A (10-10) slab of WP [P6₃mc] (7.8 Å thick) was studied in GGA-PBEsol, where its mean distance to the nearest neighbour equals 2.351 Å, its distance between the film's outermost nuclei equals 5.094 Å and its shortest distance between two atoms equals 2.288 Å.